DFT results

WSi2 (No. 139), 0.2 at% Si above stoichiometry | RPBE + transition-state theory with r2SCAN vibrations (remark: the same calculation in r2SCAN missed its lab check on diffusion in compounds; a lower path may exist; may not be converged with the cell's size) | E_a(W, ⊥ c, 300 °C) for net transport, non-tracer 5.06 eV | log10 of the mass-transport (not tracer) diffusion coefficient of W in cm²/s at 100 °C in the basal plane -71.6 | log10 of the mass-transport (not tracer) diffusion coefficient of W in cm²/s at 300 °C in the basal plane -47.7 | log10 of the mass-transport (not tracer) diffusion coefficient of W in cm²/s at 400 °C in the basal plane -41.1